First-principles data

RhNi7 (Fm-3m, no. 225) / PBEsol+SOC / magnetic moment per atom: 0.62 μB/atom
CsVAs2O7 (C2), +4.5% biaxial strain in the (010) plane, other dimensions held / LAK / magnetic moment per atom: 0.18 μB/atom
NpPd3 (P63/mmc, no. 194) / PBEsol+SOC / magnetic moment per atom: 0.73 μB/atom
Nb4W2CoPt (R-3m, no. 166) / r2SCAN+rVV10 / magnetic moment per atom: 0.13 μB/atom